Calculations on FeInTi2 [P4/mmm, tetragonal] with DFT (PBEsol) yield an electronic density of states near the Fermi level (within about 0.2 eV) of 1.034 states/eV per atom and a Fermi velocity averaged over the Fermi surface of 1.886 10⁵ m/s. With HISS, we obtain for the (10-10) face of Po3Ra2Sr [P-3m1, trigonal] (d_slab = 8.7 Å) a valence band maximum below the vacuum level of 4.80 eV. With DFT (PBEsol), we obtain for a neutral La vacancy in LaPtGe2 [P21/m] (32-atom cell, from the pure elements) (remark: doubtful) a defect formation enthalpy ΔH_f of 4.59 eV. Calculations on a neutral W vacancy in UWB4 [Cmmm] (24-atom cell) with DFT (PBEsol) (remark: doubtful) yield a total magnetic moment per cell of 1.768 Bohr magnetons. Calculations on the neutral sulfur vacancy in mercurous sulfate [P2/c, monoclinic] (simulation box of 28 atoms) with r²SCAN+D3(BJ) (remark: doubtful: the result may have an error that comes from the set-up or the analysis) yield an average outward relaxation of the first-neighbor shell around the defect of -0.631 angstrom. With HSE06 hybrid DFT, we obtain for the (10-10) face of F6Li2Nb [P-31m, trigonal] (d_slab = 12.8 Å) an electronic density of states near the Fermi level (within about 0.2 eV) of 0.560 states/eV per atom. With DFT (PBEsol), we obtain for the (010) surface of SrAuSbTe3 [P21/m] (8.8 Å film) an electron affinity (EA) of 3.77 eV. With HISS, we obtain for HfMg8Pb4Zr3 [I4/mmm, tetragonal] a cell volume per atom of 21.7 A^3/atom.